## orthorhombic CoO3Yb, (001)-oriented surface, t_film = 10.0 Å
r2SCAN results
mean distance to the nearest neighbour: 1.942 Å
distance between the film's outermost nuclei: 9.192 Å
shortest distance between two atoms: 1.828 Å

## CdCl3Fr in Pm-3m, Cd-site Zn, on 1 of 8 sublattice sites
r2SCAN results
lattice constant a: 5.257 Å
mean distance from the doped site to its 6 nearest neighbours: 2.523 Å
change in volume per atom: -1.568 %